First-principles data

formula; theory; remark; pressure [GPa]
glassy C-H-Si-N (20 at.% H, 10 at.% Si and 7 at.% N, balance C, 2.733 g/cm3); r2SCAN+rVV10; "a learned potential made the glass; the glass is under strong stress"; 14.2
glassy B–N (80 at.% B and 20 at.% N, 2.949 g/cm3); r2SCAN+rVV10; "a learned potential made the glass; the glass is under strong stress"; 15.0
glassy Si-H-N (19 at.% H and 16 at.% N, balance Si, 2.004 g/cm3); r2SCAN+rVV10; a learned potential made the glass; -2.3
glassy B₀.₅₅C₀.₃₃N₀.₁₂ (3.109 g/cm3); r2SCAN+rVV10; "a learned potential made the glass; the glass is under strong stress"; 28.4
glassy Si–N (46 at.% Si and 54 at.% N, 2.994 g/cm3); r2SCAN+rVV10; a learned potential made the glass; -2.0